Crystal & Symmetry & System & Theory & Result \\
\hline
trigonal In3NPAs & P3m1 & - & PBEsol & atomic volume 23 Å3/atom \\
Hf2Sn2TeS3Se4 & - & 2D sheet & HSE06@PBE & CBM depth below vacuum 5.8 eV \\